Calculated properties

Compound; Symmetry; Case; Theory; Remark; Result
diamond cubic Si; -; (S(Si) + N(Si)) complex, M_tot = 0 μ_B at q = +1, M_tot = 1 μ_B at q = 0; DFT-r2SCAN; "depends on the cell's size; such energies were too low in their lab check"; "vertical emission energy for radiative electron capture at charge state +1 0.05 eV; vertical photoionization energy for electron emission from charge state 0 0.08 eV; vertical luminescence energy for valence-band hole capture, initial defect charge 0 0.69 eV; vertical optical ionization energy, hole to the valence band, initial charge state +1 0.72 eV"
zinc-blende ZnS; F-43m; Au on Zn's site, net spin 1 μB at charge 0 and 0 μB at charge -1; DFT-r2SCAN; such energies were too low in their lab check; "vertical emission energy for radiative electron capture at charge state 0 1.75 eV; vertical photoionization energy for electron emission from charge state -1 2.23 eV; vertical luminescence energy for valence-band hole capture, initial defect charge -1 0.48 eV; vertical optical ionization energy, hole to the valence band, initial charge state 0 0.96 eV"